formula, space group, method, product of resistivity and electron mean free path along the least favourable axis [×10⁻¹⁶ Ω m²]
Mg2Pd3Bi2, R3m, r2SCAN, 15.2
Ca3ZrTa3N8, R-3m, r2SCAN, 32.4
Ag3Ga5, "Pmm2, No. 25", r2SCAN, 12.6
Mo2Rh5Ir, "Amm2, No. 38", r2SCAN, 10.3